Computed values

| Formula | Space group | System | Method | Remark | Result | experiment |
|---|---|---|---|---|---|---|
| Si5C | P-6m2 | - | GFN1-xTB (tight binding) | without LO-TO splitting | top optical phonon 649 cm-1 | - |
| Sn2SSe | Pmn2_1 | - | AFQMC | - | cohesive energy 3.632 eV/atom | - |
| LaLu2Zn | P4mm | - | r2SCAN | - | density of states within about 0.2 eV of the Fermi level 1.043 states/eV per atom; mean Fermi velocity 2.716 10⁵ m/s; Drude plasma energy (mean over directions) 3.050 eV; Drude plasma energy (in the basal plane) 3.348 eV; Drude plasma energy (along c) 2.343 eV; resistivity times mean free path, ρλ (mean over directions) 20.08 10⁻¹⁶ Ω m² | - |
| K2YBiS4 | P2/m | uniaxial strain ε = +2.25% along [100] | LDA | - | lowest optical phonon at the zone centre (negative if imaginary) 65.27 cm⁻¹ | - |
| rhombohedral ScCuO2 | - | -2.4% [1-100] uniaxial strain, lateral dimensions fixed | r2SCAN | - | lowest optical phonon at the zone centre (negative if imaginary) 136.7 cm⁻¹; mean electronic relative permittivity 5.577; long-wavelength refractive index (mean over directions) 2.361 | - |
| NbGeAs | I4mm | - | optB88-vdW | - | lowest optical phonon at the zone centre (negative if imaginary) 139.8 cm⁻¹ | - |
| CdO (cadmium(II) oxide) | P4_2/mnm | - | PBEsol | doubtful: two programs disagree under PBEsol | mean linear thermal expansion coefficient at 300 K 0.064 10⁻⁶/K | CdO (Fm-3m): linear thermal expansion coefficient = 13.2 10⁻⁶/K (293 K) |
| ScAgCuIn | F-43m | - | SCAN | - | density of states within about 0.2 eV of the Fermi level 0.351 states/eV per atom; mean Fermi velocity 6.600 10⁵ m/s | - |